According to r²SCAN+rVV10 and r²SCAN, Mg2Sn2As3P (C2) (remark: signs depend on the cell's orientation) has a piezoelectric constant d14 of -1.3 pC/N, a piezoelectric constant d16 of 2.5 pC/N, a piezoelectric constant d21 of 0.9 pC/N, a piezoelectric constant d22 of 0.5 pC/N, a piezoelectric constant d23 of -1.7 pC/N and a piezoelectric constant d25 of -1.0 pC/N.
At the r2SCAN level, N4OTi8 (No. 115) shows an a-axis plasma energy of 2.9 eV and a Drude plasma energy ħω_p in the c direction of 3.0 eV.
According to r²SCAN with spin–orbit coupling, free holes in C4Mg3O12Sn (No. 155) (remark: The holes are so heavy that they may hop rather than move in bands, which the calculation assumes) has a maximum S²σ/τ at 300 K of 12 ×10¹⁰ W/(m K² s), a maximum S²σ/τ at 600 K of 16 ×10¹⁰ W/(m K² s) and a maximum S²σ/τ at 900 K of 16 ×10¹⁰ W/(m K² s).
At the r2SCAN level, BaGa2Si2Sr (No. 164) shows a SC gap of 1.4 meV, a relative spread of the superconducting gap of 32 %, a London penetration depth λ_L of 87 nm, a ξ of 34 nm, an electronic specific heat coefficient γ including electron-phonon enhancement of 13 mJ/(K² mol of formula units) and a Fermi-level density of states g(E_F) summed over spin of 0.37 per eV per atom.
At the r2SCAN level, KO3Pd2 (No. 166) (at 300 K) shows a lattice thermal conductivity of 8.6 W/(m K), a k_L (no isotope scattering) of 8.9 W/(m K), a polycrystalline lattice thermal conductivity (100 nm grain size) of 5.8 W/(m K), a lattice thermal diffusivity α_L of 4.3 mm²/s, an isochoric volumetric heat capacity of 1.99 MJ/(m³ K) and a heat-capacity-weighted anharmonic phonon linewidth as a percentage of frequency of 0.88.
At the r²SCAN+rVV10 level, RbAgTe (P63/mmc) (at 300 K) shows a median velocity of phonons carrying heat along the worst-conducting direction of 1.1 km/s and a median lifetime of the phonons responsible for heat conduction along the hardest heat-flow direction of 12 ps.
According to r²SCAN+rVV10, palladium dioxide (No. 186) (at 300 K) has a median free path ℓ of the phonons that carry heat of 220 nm, a median v_g of heat-carrying phonons of 4.5 km/s and a median relaxation time τ of the heat carriers of 31 ps.
According to PBEsol with spin–orbit coupling, AgAuZn2 (Fm-3m) has a ħΩ_p of 9.0 eV, an rms Fermi velocity of 1.39 ×10⁶ m/s, a Fermi-level density of states g(E_F) summed over spin of 0.24 per eV per atom, an electron–phonon coupling constant λ of 0.45, an electron-phonon coupling parameter for transport of 0.50 and a phonon energy at which the cumulative transport electron-phonon coupling reaches half its total of 6.9 meV.
According to r²SCAN with spin–orbit coupling, electrons in the conduction band of Ba3In2O9W (No. 164) has a thermopower at 600 K for a doping level of 1e+18 cm⁻³ of -799 μV K⁻¹, a thermopower at 600 K for a doping level of 1e+19 cm⁻³ of -600 μV K⁻¹, a thermopower at 600 K for a doping level of 1e+20 cm⁻³ of -402 μV K⁻¹ and a thermopower at 600 K for a doping level of 1e+21 cm⁻³ of -199 μV K⁻¹.
According to r²SCAN+U and HSE06, F6HfV (No. 225) (remark: has imaginary modes) has a static dielectric constant of 4.
At the r2SCAN level, lithium borocarbide (No. 194) (at 600 K) shows a lattice thermal conductivity of 51 W/(m K), a k_L (no isotope scattering) of 55 W/(m K), a polycrystalline lattice thermal conductivity (100 nm grain size) of 40 W/(m K), a lattice thermal diffusivity α_L of 12 mm²/s, an isochoric volumetric heat capacity of 4.42 MJ/(m³ K) and a heat-capacity-weighted anharmonic phonon linewidth as a percentage of frequency of 2.0.
According to r2SCAN, La3Al5O12 (Ia-3d) has a frequency of the most intense Raman mode of 380 cm-1, a percent of the area under the Raman spectrum due to the strongest band of 16, a Raman scattering efficiency S of the strongest mode of 15 ×10⁻⁹ per cm per sr, a Raman scattering efficiency integrated over the whole spectrum of 99 ×10⁻⁹ per cm per sr and an average electronic dielectric constant of 3.56.
According to r²SCAN with spin–orbit coupling, AgZnInSe3 (Cm) (remark: The undoped crystal's own electrons and holes change the coefficient by 10 μV/K or more up to 10¹⁹ per cm³ at 600 K and up to 10¹⁹ at 900 K, and the second set's often at heavier doping and lower temperature too. Those values, of which some even have their sign reversed, hang on the gap, and on giving electrons and holes the same relaxation time. r2SCAN usually makes a gap too narrow. HSE06 gives these bands a gap of 0.93 eV) has an intrinsic carrier conc. (T = 300 K) of 2.9e+15 cm^-3, an intrinsic carrier conc. (T = 600 K) of 3.9e+17 cm^-3 and an intrinsic carrier conc. (T = 900 K) of 2.6e+18 cm^-3.
At the r2SCAN level, Li2CdSnS4 (Pmn21) shows a largest electro-optic tensor element r_ij of 2.27 pm/V, a maximum n³r of 22.8 pm/V and a largest n³r divided by the dielectric constant along the field of 2.92 pm/V.
At the r2SCAN level, RaAc2PtO5 (P4/mbm) (at 300 K) shows a phonon frequency at 50% of cumulative κ_lat (grain size 100 nm) of 83 cm-1 and a phonon frequency at 90% of cumulative κ_lat (grain size 100 nm) of 284 cm-1.
According to HSE06, electrons in the conduction band of HoD3-type samarium trihydride has a thermopower at 300 K for a doping level of 1e+18 cm⁻³ of -385 μV K⁻¹, a thermopower at 300 K for a doping level of 1e+19 cm⁻³ of -196 μV K⁻¹ and a thermopower at 300 K for a doping level of 1e+20 cm⁻³ of -59 μV K⁻¹.
According to r2SCAN, B2S6Sr3 (No. 15) (at 600 K) has a 50% thermal conductivity accumulation frequency of 47 cm-1 and a 90% thermal conductivity accumulation frequency of 105 cm-1.
According to r²SCAN with spin–orbit coupling, electrons in the conduction band of ordered Ga0.25Al0.75N (No. 215) has a thermopower at 900 K for a doping level of 1e+18 cm⁻³ of -633 μV K⁻¹, a thermopower at 900 K for a doping level of 1e+19 cm⁻³ of -435 μV K⁻¹, a thermopower at 900 K for a doping level of 1e+20 cm⁻³ of -242 μV K⁻¹ and a thermopower at 900 K for a doping level of 1e+21 cm⁻³ of -84 μV K⁻¹.
According to r2SCAN, BeS2Zn (No. 33) (at 300 K) has a 50% thermal conductivity accumulation frequency of 56 cm-1 and a 90% thermal conductivity accumulation frequency of 90 cm-1.
According to r²SCAN+rVV10, GePtS4 (No. 12) has a square root of the per-axis mean-square displacement (MSD) of Pt at 0 K of 0.027 Å, a square root of the per-axis mean-square displacement (MSD) of Ge at 0 K of 0.040 Å and a square root of the per-axis mean-square displacement (MSD) of S at 0 K of 0.047 Å.
At the r2SCAN level, pseudocubic P4Si3 (No. 215) (at 600 K) shows a phonon frequency at 50% of cumulative κ_lat (grain size 100 nm) of 121 cm-1 and a phonon frequency at 90% of cumulative κ_lat (grain size 100 nm) of 226 cm-1.
According to r2SCAN, Ca2NbO6Pd (No. 11) (at 600 K) has a κ_lat (a axis) of 2.8 W/(m K), a lattice thermal conductivity along [010] of 3.2 W/(m K) and a lattice thermal conductivity κ_l in the c direction of 2.5 W/(m K).
At the r2SCAN level, Li3NbO4 (Pmn21) (at 600 K) shows a median free path ℓ of the phonons that carry heat of 21 nm, a median v_g of heat-carrying phonons of 3.1 km/s and a median relaxation time τ of the heat carriers of 6.4 ps.
At the HSE06 with spin–orbit coupling level, free holes in CsH3Mg (No. 166) shows a thermopower at 600 K for a doping level of 1e+18 cm⁻³ of 723 μV K⁻¹, a thermopower at 600 K for a doping level of 1e+19 cm⁻³ of 525 μV K⁻¹, a thermopower at 600 K for a doping level of 1e+20 cm⁻³ of 328 μV K⁻¹ and a thermopower at 600 K for a doping level of 1e+21 cm⁻³ of 142 μV K⁻¹.